Simulation summary

Task: estimate the RPBE ΔSCF on r2SCAN+rVV10 geometries result for a surface Ir atom (bonded to H and 9 Ir; 0.1 Å above the adsorbate-free surface's top heavy atom) beside reacted HCl (split into Cl (on Ir) and H (on Ir)) on bare (111)-oriented iridium surface (θ = 0.98 nm⁻²) (remark: other products may be lower).
Answer: core-level Ir 4f7/2 binding energy (from the Fermi level, calibrated to one measured line) 60.56 eV and core-level Ir 4f7/2 binding-energy shift (relative to the substrate's own line) -0.25 eV